Compound	System	Theory	Remark	Result
thermal ALD of Mo on Mo(110) from Mo((CH3)3CN)2Cl2, then Al(CH3)3	doses: 10 Pa for 2 s then 100 Pa for 10 s, with 5 s purges	a mean-field microkinetic model on r2SCAN+rVV10//rev-vdW-DF2 (worse than guessing on published processes)	this model missed its lab check; the model has no sink for the precursor's carbon, so any that stays limits growth; saturation is unsure, as dense layers rebuild the surface; no growth of Mo, with solid C favoured; that may be false, as this functional puts deposition too far uphill	net Mo gain per ALD cycle at a substrate temperature of 100 °C 0.00 atoms/nm²; net Mo gain per ALD cycle at a substrate temperature of 200 °C 0.00 atoms/nm²; net Mo gain per ALD cycle at a substrate temperature of 300 °C 0.00 atoms/nm²; net Mo gain per ALD cycle at a substrate temperature of 400 °C 0.00 atoms/nm²
thermal (non-plasma) ALD of MoSi2 on the Mo/Si-terminated tetragonal MoSi2(110) surface, Mo(C6H6)2 first, then SiHCl3, then H2	doses: 10 Pa for 2 s then 100 Pa for 10 s then 100 Pa for 10 s, with 5 s purges	a mean-field microkinetic model on optB88-vdW//rev-vdW-DF2 (worse than guessing on published processes)	this model missed its lab check; the model has no sink for the precursor's carbon, so any that stays limits growth; some by-products' volatility is assumed; no growth of MoSi2; that may be false, as this functional puts deposition too far uphill; the lack of growth may be false, as a ligand can't leave in the model	net Mo gain per ALD cycle at a substrate temperature of 100 °C 0.00 atoms/nm²; net Si gain per ALD cycle at a substrate temperature of 100 °C 0.00 atoms/nm²